- Ag solute occupying a host-atom site in the Σ5 (210)/[001] symmetric tilt GB of fcc Cu, 0.14 nm² of GB area per Ag atom, stretched perpendicular to the GB plane at 0 K, in-plane lattice parameters fixed, bicrystal of 30 sites, 3.6 Å minimum width, GBs 12 Å apart, strain measured from the undoped bicrystal length, tension taken as positive: RPBE (remark: not fully relaxed) normal stress (at 18.75% strain) 7.8 GPa, normal stress (at 19.5% strain) 6.7 GPa, normal stress (at 21% strain) 7.7 GPa